DFT results

Cs6TaO4 (space group C222_1), (041) surface plane / r²SCAN+rVV10 (remark: perhaps lowered by a distortion) / surface energy σ 0.1 J/m^2
LiScS2 (space group Pmmn) / r²SCAN / r2SCAN electronic dielectric constant 6.37
Ni3Ga2Al (space group P-3m1) / r²SCAN / ρ 8.00 g cm⁻³ / energy relative to competing phases 24 meV per atom / crystal binding energy relative to isolated atoms 4.34 eV per atom / N(E_F) 0.41 per eV per atom
Fe2Rh3Zn (space group P-3m1) / r²SCAN / ρ 10.08 g cm⁻³ / energy relative to competing phases -6 meV per atom / crystal binding energy relative to isolated atoms 4.89 eV per atom / N(E_F) 0.12 per eV per atom